DFT results

1. Li2TbSbSe4 (P2/m): DFT-r2SCAN distance to the next valence band 1.23 eV
2. Rb2YInCl6 (P21/c): r2SCAN+rVV10 distance to the next valence band 0.00 eV
3. C12H10O2S2 (P21/c): r2SCAN+rVV10 distance to the next valence band 0.00 eV
4. YAuOTe (P4/nmm): DFT-r2SCAN distance to the next valence band 0.00 eV